Within HSE, bütschliite C2CaK2O6 is found to have a net spin moment of 0.00 μB per atom.